DFT results

We ran PBEsol+D3(BJ) on Ag2Au3Cu (space group C2/m, no. 12) (-1.5% uniaxial strain along [010]) and found that its calculated VBM–CBM gap is 0.00 eV.

We ran r²SCAN on ordered In0.5Al0.5N (space group P3m1, no. 156) and found that its calculated VBM–CBM gap is 1.03 eV. In the lab, In0.5Al0.5N (alloy, wurtzite, P63mc) shows an optical gap of 2.56 eV (film, sputtered on sapphire, degenerate n-type 10^20-10^21 cm-3, Burstein-Moss shifted).

We ran HSE on La3Tl3S3Te2Se (space group Cm) and found that its calculated VBM–CBM gap is 2.32 eV.

When SnSi3 (space group Pmmn) (-1.5% uniaxial strain along [010]) is calculated with r²SCAN, the calculated VBM–CBM gap is 0.49 eV.

When Rb2K3NaO2Te (space group Pmm2) is calculated with HSE, the calculated VBM–CBM gap is 1.69 eV.

When CrW3 (space group Cmmm, no. 65) is calculated with r²SCAN-L, the calculated VBM–CBM gap is 0.00 eV.

We ran PBEsol+D3 on BeTe4Zn3 (space group I-42m, no. 121) (-2% biaxial strain in the (001) plane) and found that its calculated VBM–CBM gap is 1.71 eV.

We ran HSE on AuCuInGaSe4 (space group I-4) and found that its calculated VBM–CBM gap is 0.59 eV.